Calculated properties

Ti3Ir2Si3 (Cmcm), neutral Si vacancy (next to 2 Ir and 7 Ti), 48-atom cell by DFT (PBEsol) -> near-Fermi-level density of states (DOS, window half-width ≈ 0.4 eV) 0.675 states/eV per atom
In2Si2O7 (C2/m), C substituting for O (site 3 of 3), 1 in 28 by r²SCAN+D3(BJ)-ATM (remark: doubtful: the cell isn't fully relaxed) -> total spin magnetic moment of the cell 2 μB, maximum local spin moment 0.957 μB